crystal; space group; case; functional; remark; result
TiTc3O12; #160; double counting: following, bands: pbesol, kelvin: 600; PBEsol+DMFT at 600 K; -; magnetic-ion character at the poorer band edge in DMFT, set to 0 if gapless or if a wide band determines the gap 0.00 %
SrCoMoN3; #14; -; r²SCAN+rVV10; -; volume per atom 14 A^3/atom
alpha-calcium pentafluoroaluminate; #15; -; HSE06; -; computed Eg^dir 9.63 eV
Co3Pt4Sb; I4/mmm; -; r2SCAN; -; computed electronic band gap 0.0 eV
Cu2NOF5; Cc; -; r²SCAN+rVV10; -; magnetic moment 0.0 Bohr magnetons per atom
GeRuSiO6; #162; -; r2SCAN; the magnetic order is undecided; "largest atom-resolved magnetic moment 0.70 μ_B; μ_0M_s 0.00 T"
CrHf3N5; #8; -; r2SCAN; -; volume per atom 12 A^3/atom
Cr2Mo4O9; P-3c1; -; r²SCAN+U; -; formation enthalpy -2.1 eV atom⁻¹
MnV11N6H2; Pm; double counting: following, bands: r2scan, kelvin: 600; r²SCAN+DMFT at 600 K, paramagnetic; -; PM-state E_gap (DMFT) 0.0 eV
Nb5Si2; #64; -; r2SCAN; -; "volumetric mass density 7.39 g cm⁻³; energy relative to competing phases 56 meV atom⁻¹; cohesive energy 6.43 eV atom⁻¹; N(EF) 0.50 per eV per atom"
GaSb3O6; #193; -; r²SCAN+rVV10; -; magnetic moment 0.0 Bohr magnetons per atom
ScMg2Si2; #65; -; r2SCAN; -; volume per atom 19 A^3/atom
Ba2GaF7; #15; no spin; r²SCAN+U; -; formation enthalpy -3.7 eV atom⁻¹
La6TaWReO15; #47; no spin; r2SCAN; -; formation enthalpy -3.3 eV atom⁻¹
KFePdF6; #139; -; r²SCAN+U; -; volume per atom 15 A^3/atom
Cs4AgCu(HF2)F7; #47; -; r²SCAN+U+rVV10; -; altermagnetic (AM) stabilisation energy ΔE = min(E_non-AM) − min(EAM) -2.5 meV per magnetic atom
CaScCF; #88; -; r2SCAN; -; volume per atom 15 A^3/atom
Cr2Si; #140; -; r2SCAN; -; formation enthalpy -0.1 eV atom⁻¹
Ca3FeO5; P63/mmc; -; r²SCAN, by a search for non-collinear orders; -; total magnetization from a noncollinear calculation 0.00 μB per formula unit
MgTi2Au; #6; -; r2SCAN; the magnetic order is undecided; magnetic moment 0.0 Bohr magnetons per atom
CsPaTe3; #194; no spin; HSEsol; -; "computed Eg^dir 0.22 eV; volumetric mass density 5.95 g cm⁻³"
iron orthosilicate; #122; -; HSE06; -; computed Eg^dir 2.81 eV
TaWO5; #15; -; r²SCAN+U; -; "energy gain ΔE of the lowest spin order identified, collinear or noncollinear, vs. the candidate's own order 0.0 meV per magnetic atom; noncollinear stabilization energy with the crystal structure held fixed 0.0 meV per magnetic atom; energy gain of noncollinear order over the lowest collinear state 0.0 meV per magnetic atom; energy gain of noncoplanar order over the lowest coplanar or collinear state 0.0 meV per magnetic atom; EFM − E_min (minimum over collinear and non-collinear orders) 6 meV per magnetic atom; magnetisation with non-collinear order allowed 0.00 T"
MnGa3O6; #2; -; r²SCAN+U; -; computed Eg^dir 1.70 eV